r2SCAN+rVV10 run on Ge(110) with a monolayer of H (one on each outermost Ge atom), etch step (*Ge)(*GeH)2Ge• + Br2(g) → (*Ge)(*GeH)2GeBr + Br(g) (the dangling bond taking Br from Br2), 1.36 nm² cell (remark: without the halogen atom's spin-orbit coupling) finished: zero-point correction to the adsorption energy before reaction = 0.01 eV, zero-point correction to the reaction energy (from the separated reactants to the separated products) = 0.01 eV